| compound | space group | case | functional | remark | result |
|---|---|---|---|---|---|
| CoPd2Ni5 | R3m, #160 | substitutional lithium on the nickel site (site 3 of 5), dopant: Li, 20% | DFT-PBEsol | - | density of states within about 0.4 eV of the Fermi level 1.322 states/eV per atom; spin polarisation near the Fermi level -59.67 %; net spin moment of the cell 4.593 μB; largest spin moment on one atom 1.774 μB |
| ScAg3Al2 | P63/mmc, #194 | - | DFT-r2SCAN | - | density of states within about 0.4 eV of the Fermi level 0.417 states/eV per atom |
| Ba6PdAu2Ag | R3, #146 | neutral silver-on-gold antisite defect (next to 6 Ba and 1 Pd), 30-atom supercell, referenced to the pure elements | DFT-HSE06 | doubtful: it includes the strain energy of another functional's geometry | formation energy 1.09 eV |
| SrCaMnSe3 | Cmcm, #63 | substitutional iodine on the selenium site (6-fold site), 1 out of 18 | DFT-HSE06 | not the ground state; doubtful: it includes the strain energy of another functional's geometry | substitution energy 2.41 eV |
| V3P | I-4, #82 | (110) slab, 13.1 Å thick layer | DFT-r2SCAN | - | mean distance to the nearest neighbour 2.370 Å; distance between the film's outermost nuclei 11.49 Å; shortest distance between two atoms 2.333 Å |
| sodium germanate | Cm, #8 | neutral oxygen interstitial, supercell of 36 atoms | DFT-r2SCAN | - | largest shift of a host atom 0.604 Å |
| Zr4PdAg | P4/mmm | - | DFT-HSE06 | - | calculated band gap 0.00 eV |
| Hg3STe2 | Cmc21, #36 | (100) slab, 6.7 Å thick layer | DFT-HSE06 | - | ionization potential 5.86 eV |
| Ga5Al2N5AsP | Cm, #8 | - | DFT-r2SCAN | - | formation energy -0.60 eV/atom |
| BaYCuSe3 | P21/m, #11 | (010) slab, 8.2 Å thick layer | HISS | - | electron affinity 2.66 eV |
| BaAg2Sb2 | P4/nmm, #129 | (110) slab, 9.5 Å thick layer | MS0 | - | density of states within about 0.2 eV of the Fermi level 0.433 states/eV per atom |
| ordered MoS1.5Se0.5 | Pmc21, #26 | 2D sheet, 3 ML | r2SCAN+D3(BJ)-ATM | doubtful | electron affinity 5.25 eV |